{"formula": "glassy IGTO (In:Ga:Sn = 77:17:6)", "xc": "r2SCAN+rVV10", "remark": "a learned potential made the glass; this method failed its lab check; its conductivities tend to be low", "AF thermal conductivity at room temperature [W/(m·K)]": 0.813, "thermal diffusivity coefficient at room temperature [mm²/s]": 0.322}
{"formula": "glassy titanium niobium oxide (Nb/(Ti+Nb) = 0.28)", "xc": "r2SCAN+rVV10", "remark": "a learned potential made the glass; this method failed its lab check; its conductivities tend to be low", "AF thermal conductivity at room temperature [W/(m·K)]": 1.03, "thermal diffusivity coefficient at room temperature [mm²/s]": 0.416}